thermal ALD of RuAl on Al-terminated RuAl(100) from RuF5, then AlH3(N(CH3)3), doses: 10 Pa for 2 s then 100 Pa for 10 s, with 5 s purges
functional: a mean-field microkinetic model on RPBE//rev-vdW-DF2 (worse than guessing on published processes)
remark: this model missed its lab check; some by-products' volatility is assumed; saturation is unsure, as dense layers rebuild the surface; growth, off the film's composition; the co-reactant alone keeps depositing its own metal
net Al growth per cycle (200 °C): 1.2 atoms/nm²
net Ru growth per cycle (200 °C): 2.3 atoms/nm²

thermal ALD of CuAl on Al/Cu-terminated η2-CuAl(001) (axes b < c < a) from [CuI]3, then Al(CH3CH(CH2)CH3)3, doses: 10 Pa for 2 s then 100 Pa for 10 s, with 5 s purges
functional: a mean-field microkinetic model on r2SCAN+rVV10//rev-vdW-DF2 (worse than guessing on published processes)
remark: this model missed its lab check; growth may be false or begin too cold, as the functionals may put it too far downhill; growth from the precursor alone may be false; growth; the amount may depend on the film's assumed reach; the co-reactant alone keeps depositing its own metal; the cycles swing, perhaps falsely, and their mean is taken
net Al growth per cycle (100 °C): 16 atoms/nm²
net Cu growth per cycle (100 °C): 16 atoms/nm²

thermal ALD of NiAl on Al-terminated NiAl(100) from Ni(dmap)2, then AlH3(N(CH3)3), doses: 10 Pa for 2 s then 100 Pa for 10 s, with 5 s purges, dmap: 1-dimethylamino-2-propoxide
functional: a mean-field microkinetic model on r2SCAN+rVV10//rev-vdW-DF2 (worse than guessing on published processes)
remark: this model missed its lab check; growth from the precursor alone may be false; the precursor already loosens a ligand as it lands; the model has no sink for the precursor's carbon, so any that stays limits growth; saturation is unsure, as dense layers rebuild the surface; unlimited, CVD-like growth from an endless supply of gas, off the film's composition, with solid Al2O3 favoured; the amount may depend on the film's assumed reach
net Al growth per cycle (400 °C): 8.3e+06 atoms/nm²
net Ni growth per cycle (400 °C): 100000 atoms/nm²

thermal ALD of CuAl2 on Al/Cu-terminated θ-CuAl2(101) from Cu(dmap)2, then AlI3, then H2, doses: 10 Pa for 2 s then 100 Pa for 10 s then 100 Pa for 10 s, with 5 s purges, dmap: 1-dimethylamino-2-propoxide
functional: a mean-field microkinetic model on rev-vdW-DF2 (worse than guessing on published processes)
remark: this model missed its lab check; the precursor already loosens a ligand as it lands; the model has no sink for the precursor's carbon, so any that stays limits growth; saturation is unsure, as dense layers rebuild the surface; no growth of CuAl2, with solid Al2O3 favoured; that may be false, as this functional puts deposition too far uphill; not yet steady
net Al growth per cycle (300 °C): 0.00 atoms/nm²
net Cu growth per cycle (300 °C): 0.028 atoms/nm²